Computed values

With DFT (r2SCAN), we obtain for KCN (R3m) a gap slope with pressure of -111 meV/GPa, a calculated gap slope with log volume of 2.15 eV, a calculated least direct gap slope with log volume of -0.12 eV and a hydrostatic bulk modulus of 19.4 GPa. Experimentally, KCN (NaCl type, Fm-3m) has a bulk modulus of 14.3 GPa.